{"formula": "SrIrZn2", "sg": "R3m", "case": "-1.5% biaxial strain in the (0001) plane", "xc": "DFT-HSE06", "remark": "without LO-TO splitting", "highest optical phonon frequency at Γ [cm⁻¹]": 240}